Computed values

formula; space group; functional; remark; ΔE_mix vs. P6/mmm Ti and P6/mmm Ta [meV/atom]
Ta2Ti; P63/mmc; r2SCAN; doubtful: the cell and its end members may not have kept one structure; 6.396